{"formula": "Ba₂Mn₅C₄", "sg": "Fmm2", "xc": "DFT-PBE", "net moment [μB per atom]": 0.00}
{"formula": "WMo", "sg": "Cmme", "case": "+1.6% biaxial strain in the (001) plane, other dimensions held", "xc": "DFT-r2SCAN", "density of states within about 0.2 eV of the Fermi level [states/eV per atom]": 0.489, "energy relative to the unstrained cell [meV/atom]": 16.07, "mean in-plane stress, positive in tension [GPa]": 9.887}
{"formula": "Mo₄Se₄TeS₃", "sg": "Cm", "xc": "PET-OMAD-S+D3(BJ) (machine-learned potential)", "volume [Å³ per atom]": 18.4}
{"formula": "SnSi₅", "sg": "P3m1", "xc": "GW (G0W0 from PBE)", "remark": "doubtful: the step to a band edge, which was taken from another method's bands, may not hold here", "computed band gap [eV]": 0.54}
{"formula": "NaScZn₄As₄", "sg": "P2/m", "xc": "PET-OMat-S (machine-learned potential)", "energy of formation [eV per atom]": -0.47}
{"formula": "YHgCr₃O₈", "sg": "P6₃mc", "xc": "PBE+U", "volume [Å³ per atom]": 12.7}
{"formula": "Si", "sg": "C2/m", "xc": "DFT-PBEsol", "remark": "doubtful: the gap is so narrow that the bands may be crossed or inverted", "computed smallest direct gap [eV]": 0.396, "expt.": "Si (diamond, Fd-3m): smallest direct gap 3.4 eV (approximate)"}
{"formula": "Sr2GaSbO6", "sg": "Fm-3m", "xc": "DFT-r2SCAN", "computed smallest direct gap [eV]": 1.809}
{"formula": "Na₂La₂Si₃O₁₀", "sg": "I4/mmm", "xc": "DFT-PBE", "remark": "doubtful: it includes the strain energy of another functional's geometry", "energy of formation [eV per atom]": -2.71}
{"formula": "In₃Al₂P₃As₂", "sg": "Cm", "case": "+1.5% biaxial strain in the (001) plane", "xc": "PET-OMat-S (machine-learned potential)", "energy relative to the unstrained cell [meV/atom]": 3.732, "mean in-plane stress, positive in tension [GPa]": 1.574}
{"formula": "delafossite cuprous aluminate", "sg": "R3̄m", "case": "+2.4% biaxial strain in the (0001) plane", "xc": "DFT (LDA)", "energy relative to the unstrained cell [meV/atom]": 11.89, "mean in-plane stress, positive in tension [GPa]": 7.866}
{"formula": "monoclinic Nb₆C₅", "sg": "C2/m", "xc": "DFT-PBEsol", "density of states within about 0.4 eV of the Fermi level [states/eV per atom]": 0.343}
{"formula": "BiSbO4", "sg": "Cmmm", "xc": "GW (G0W0 from PBE)", "computed smallest direct gap [eV]": 2.663}
{"formula": "BaAg₂As₂", "sg": "I4/mmm", "case": "+4.5% uniaxial strain along [100]", "xc": "PBEsol+SOC", "computed band gap [eV]": 0.00}
{"formula": "Eu₂Ni₂Ga", "sg": "Pbam", "xc": "PBE+U", "largest spin moment on one atom [μB]": 6.730}
{"formula": "PdCoOS", "sg": "R3m", "case": "-2.4% uniaxial strain along [0001]", "xc": "DFT-PBEsol", "energy relative to the unstrained cell [meV/atom]": 8.844, "uniaxial stress, positive in tension [GPa]": -9.532}
{"formula": "InSbSeTe₂", "sg": "R3m", "case": "on the lattice of BiSbSeTe2", "xc": "PBE+D3(BJ)", "mean distance to the nearest neighbour [Å]": 2.953, "mean distance from the In site to its 6 nearest neighbours [Å]": 2.944}
{"formula": "Fe₆CuSn₄", "sg": "R3̄m", "xc": "DFT-PBE", "density of states within about 0.4 eV of the Fermi level [states/eV per atom]": 0.623, "spin polarisation near the Fermi level [%]": -25.19, "largest spin moment on one atom [μB]": 2.109}
{"formula": "cadmium metastannate", "sg": "Cm", "case": "-1% biaxial strain in the (100) plane", "xc": "MACE-MPA-0 (machine-learned potential)", "volume [Å³ per atom]": 13.0}
{"formula": "ferroelectric orthorhombic zirconium dioxide", "case": "at 7.5 GPa", "xc": "DFT-PBEsol", "enthalpy relative to the P42/nmc structure [meV/atom]": -1.740}
{"formula": "CdHgSTe", "sg": "P3m1", "case": "-1.5% biaxial strain in the (0001) plane", "xc": "DFT-PBEsol", "energy relative to the unstrained cell [meV/atom]": 3.415, "mean in-plane stress, positive in tension [GPa]": -1.185}
{"formula": "Hf4S3SeTe4", "sg": "P3m1", "xc": "DFT (LDA)", "volume [Å³ per atom]": 25.0}
{"formula": "In₄Se₃S", "sg": "P3m1", "xc": "DFT-PBEsol", "computed band gap [eV]": 0.41}
{"formula": "SrPbTiSnO₆", "sg": "P4₂/mmc", "xc": "MACE-MPA-0 (machine-learned potential)", "energy of formation [eV per atom]": -2.40}
{"formula": "Mg₂GaVP₄", "sg": "I4̄", "case": "+2% biaxial strain in the (100) plane", "xc": "PET-OMAD-S (machine-learned potential)", "volume [Å³ per atom]": 22.2}
{"formula": "Tl₄O₃", "case": "nanosheet, +1% biaxial strain in its plane", "xc": "DFT-PBEsol", "electron affinity [eV]": 3.65}
{"formula": "Sc2HfNbAg4", "sg": "Pmm2", "xc": "DFT-PBE", "computed band gap [eV]": 0.00}
{"formula": "HfTaNb2N4", "sg": "C2/m", "xc": "DFT-PBE", "lattice constant a [Å]": 10.40, "lattice constant b [Å]": 3.143, "lattice constant c [Å]": 5.487, "density [g/cm³]": 11.28, "mean distance to the nearest neighbour [Å]": 2.188, "β of the conventional cell [°]": 99.30}
{"formula": "MnPtAl₄", "sg": "I4/mmm", "xc": "SevenNet-0 (machine-learned potential)", "bulk modulus [GPa]": 104}
{"formula": "Mg₄SeTe₃", "sg": "P3m1", "xc": "HSEsol", "computed smallest direct gap [eV]": 2.664}
{"formula": "V4AlC3 MAX phase", "sg": "P63/mmc", "case": "+1.5% biaxial strain in the (0001) plane", "xc": "CHGNet 0.3.0 (machine-learned potential)", "energy relative to the unstrained cell [meV/atom]": 3.816, "mean in-plane stress, positive in tension [GPa]": 3.896}
{"formula": "In5AlN2Sb4", "sg": "P3m1", "xc": "PET-OMAD-S (machine-learned potential)", "lowest optical phonon at the zone centre (negative if imaginary) [cm⁻¹]": -169.6}